Within r2SCAN+D3(BJ), C3H20N4S10 (Fmm2) (at 1 GPa) is found to have a longest distance from S to its first shell of neighbours of 1.722 Å and a change in volume of -6.812 %.
Ag₅SbS₄ (C2/m) (-1% axial strain in the [100] direction) was studied in DFT (r2SCAN), where its longest distance from S to its first shell of neighbours equals 2.907 Å and its mean transverse strain equals 0.447 %.
Within DFT (r2SCAN), AuTaS₃ (gold tantalum sulfide) (Cmcm) (at a pressure of 4 GPa) is found to have a longest distance from S to its first shell of neighbours of 2.705 Å and a change in volume of -3.680 %.
TaNb3S8 (Imm2) was studied in r2SCAN+D3(BJ), where its longest distance from S to its first shell of neighbours equals 2.491 Å.